Q: What does ωB97X-D3(BJ) give for gaseous SiH3(OMe) (name: methoxysilane)?
A: The center-to-ligand d_min(Si–H) is 1.478 Å, the center-to-ligand d_max(Si–H) is 1.488 Å, the Si–O distance is 1.645 Å, the H-Si-H bond angle (min.) is 108 deg, the max. bond angle H-Si-H is 110 deg and the min ∠H-Si-O is 107 deg.

Task: estimate the ωB97X-D3(BJ) result for gaseous SiH2MeCl⁻ (doublet, anion of: chloro(methyl)silane) (remark: the ion is at best metastable).
Answer: center-to-ligand d_min(Si–H) 1.501 Å, center-to-ligand d_max(Si–H) 1.555 Å, Si–C distance 1.906 Å, Si–Cl distance 2.538 Å, angle between the Si–C and Si–Cl bonds 92 deg and min ∠C-Si-H 100 deg

Task: estimate the ωB97X-D3(BJ) result for gaseous SiH3(OEt) (name: ethoxysilane).
Answer: center-to-ligand d_min(Si–H) 1.478 Å, center-to-ligand d_max(Si–H) 1.488 Å, Si–O distance 1.644 Å, H-Si-H bond angle (min.) 108 deg, max. bond angle H-Si-H 110 deg and min ∠H-Si-O 107 deg

Task: estimate the ωB97X-D3(BJ) result for gaseous SiH3Cl⁺ (doublet, cation of: chlorosilane).
Answer: center-to-ligand d_min(Si–H) 1.466 Å, center-to-ligand d_max(Si–H) 1.598 Å, Si–Cl distance 2.047 Å, min ∠Cl-Si-H 73 deg, largest Cl–Si–H bond angle 114 deg and H-Si-H bond angle (min.) 111 deg

Task: estimate the ωB97X-D3(BJ) result for gaseous SiH3(OCH2CF3)⁻ (doublet, anion of: (2,2,2-trifluoroethoxy)silane) (remark: the ion is at best metastable).
Answer: center-to-ligand d_min(Si–H) 1.503 Å, center-to-ligand d_max(Si–H) 1.572 Å, Si–O distance 1.826 Å, H-Si-H bond angle (min.) 96 deg, max. bond angle H-Si-H 110 deg and min ∠H-Si-O 91 deg

Q: What does ωB97X-D3(BJ) give for gaseous SiH3(iPr-amd) (name: (N,N'-diisopropylacetamidinato)silane)?
A: The center-to-ligand d_min(Si–H) is 1.481 Å, the center-to-ligand d_max(Si–H) is 1.494 Å, the center-to-ligand d_min(Si–N) is 1.766 Å, the center-to-ligand d_max(Si–N) is 2.531 Å, the H-Si-H bond angle (min.) is 106 deg and the max. bond angle H-Si-H is 112 deg.

Task: estimate the ωB97X-D3(BJ) result for gaseous SiH2(NMe2)⁻ (singlet, anion of: (dimethylamido)dihydridosilicon).
Answer: center-to-ligand d_min(Si–H) 1.541 Å, center-to-ligand d_max(Si–H) 1.564 Å, Si–N distance 1.828 Å, angle H-Si-H 93 deg, min ∠H-Si-N 96 deg and largest H–Si–N bond angle 99 deg

Q: What does ωB97X-D3(BJ) give for gaseous SiH3(OAc)⁻ (doublet, anion of: (acetato)silane) (remark: the ion is at best metastable)?
A: The center-to-ligand d_min(Si–H) is 1.505 Å, the center-to-ligand d_max(Si–H) is 1.539 Å, the center-to-ligand d_min(Si–O) is 1.740 Å, the center-to-ligand d_max(Si–O) is 1.902 Å, the H-Si-H bond angle (min.) is 96 deg and the max. bond angle H-Si-H is 110 deg.

Task: estimate the ωB97X-D3(BJ) result for gaseous SiH3Br⁻ (doublet, anion of: bromosilane) (remark: the ion is at best metastable).
Answer: center-to-ligand d_min(Si–H) 1.497 Å, center-to-ligand d_max(Si–H) 1.541 Å, Si–Br distance 2.731 Å, min ∠Br-Si-H 92 deg, largest Br–Si–H bond angle 157 deg and H-Si-H bond angle (min.) 101 deg

Q: What does ωB97X-D3(BJ) give for gaseous SiH3(CF3)⁻ (doublet, anion of: (trifluoromethyl)silane) (remark: the ion is at best metastable)?
A: The center-to-ligand d_min(Si–H) is 1.509 Å, the center-to-ligand d_max(Si–H) is 1.586 Å, the Si–C distance is 2.068 Å, the min ∠C-Si-H is 91 deg, the largest C–Si–H bond angle is 167 deg and the H-Si-H bond angle (min.) is 97 deg.